Calculated properties

The reaction benzaldehyde → C7H5O* + H* (by C-H scission) on clean ruthenium (0001) surface (1.01 nm² of surface per supercell) was studied in r²SCAN+rVV10 (remark: not checked against measurements), where its reaction energy (from the separated reactants to the adsorbed products) equals -3.93 eV.